Simulation summary

We ran PBE0+SOC on HgAlGaSe2 in C2/m (remark: doubtful: it relaxed to a cell whose proportions differ from the given one's by over 8%) and found that its volume is 29.6 Å³ per atom.
We ran DFT (r2SCAN) on I substituting for Te (site 2 of 3) in PtPd2Te6 in P-3m1 (1 in 24) and found that its density of states within about 0.4 eV of the Fermi level is 0.446 states/eV per atom.
We ran DFT (PBEsol) on the (100) surface of WRh3 in Pmmn (6.5 Å film) and found that its surface energy is 2.84 J/m².
When a slab model of the (10-10) surface of Ga2MnMg6 (film thickness ~14 Å, plane indexed on the ordered lattice) is calculated with hybrid DFT (HSE06) (remark: not the ground state; doubtful), the work function is 3.86 eV.
When Y substituting for La in La2ZrO5 in Cmcm (1 in 8) is calculated with hybrid DFT (HSE06), the computed widest gap near the Fermi level is 5.175 eV and the computed gap between filled and empty levels is 5.175 eV.
When Mg8S6TeSe in I-42m is calculated with DFT-LDA, the energy of formation is -1.43 eV per atom.
We ran MS-PBEl on the (11-20) surface of Na2CdSTe in P3m1 (6.8 Å film) and found that its electron affinity is 2.76 eV.
We ran DFT (r2SCAN) on the PdNb3 (010) surface in Cmmm, No. 65 (6.6-Å-thick slab) and found that its density of states within about 0.2 eV of the Fermi level is 0.949 states/eV per atom.
We ran DFT-LDA on the LaMg8 (110) surface in I4/mmm, No. 139 (13.6-Å-thick slab) (remark: doubtful: it includes the strain energy of another functional's geometry) and found that its surface energy is 0.81 J/m².
When neutral v_Ni (site 1 of 3) in CuNi4Y2As3 in P-4m2, No. 115 (relative to the pure elements, supercell of 30 atoms) is calculated with DFT (PBEsol), the defect formation energy is 0.76 eV.
We ran PET-OMat-S (machine-learned potential) on CaMgLa4Zn6 in I4/mmm and found that its energy of formation is -0.27 eV per atom.
When neutral antisite vanadium on the Hf sublattice in VTa4HfC4 in R-3m, No. 166 (relative to the pure elements, supercell of 40 atoms) is calculated with r2SCAN+D3(BJ)-ATM+SOC (remark: doubtful: it includes the strain energy of another functional's geometry), the defect formation energy is 1.60 eV.
When the Zn2CdO3 (100) surface in I-4m2, No. 119 (6.6-Å-thick slab) is calculated with HISS, the computed smallest direct gap is 2.893 eV.
When CuNiMg4 in P4/mcc, No. 124 is calculated with DFT (r2SCAN), the energy of formation is -0.10 eV per atom.
When Ru8GeSi7 in P4/mmm is calculated with MGGAC, the density of states within about 0.4 eV of the Fermi level is 0.154 states/eV per atom.
We ran hybrid DFT (HSE06) on the Sr2RaF6 (100) surface in I4/mmm, No. 139 (8.4-Å-thick slab) and found that its electron affinity is 0.79 eV.
When Cu2C3S3 in P-1, No. 2 is calculated with SG4, the density of states within about 0.4 eV of the Fermi level is 0.215 states/eV per atom.
We ran hybrid DFT (HSE06) on Fe_Ge in scheelite-type ZrGeO4 (1/8 substitution) and found that its computed widest gap near the Fermi level is 2.104 eV, its computed gap between filled and empty levels is 2.104 eV, its net spin moment of the cell is 4 μB and its largest spin moment on one atom is 3.299 μB.
When the (110) surface of V3Ag2 in I4/mmm (4.2 Å film) is calculated with HISS, the computed band gap is 0.00 eV.
We ran HSEsol on Mo_Al in gamma-AlTi (1/16 substitution) and found that its density of states within about 0.4 eV of the Fermi level is 0.588 states/eV per atom.
We ran DFT (PBEsol) on ordered Mg0.25Cd0.75S in P-43m, No. 215 and found that its bulk modulus is 61 GPa.
We ran DFT (PBEsol) on IrFe5 in P4/mmm, No. 123 and found that its volume is 11.5 Å³ per atom.
When the Ga2Ba3Ge2 (010) surface in Immm, No. 71 (10.0-Å-thick slab) is calculated with hybrid DFT (HSE06) (remark: doubtful: it includes the strain energy of another functional's geometry), the surface energy is 0.77 J/m².
When the (100) surface of SrRuRhP2 in I-4m2 (5.9 Å film) is calculated with DFT-LDA, the work function is 3.95 eV.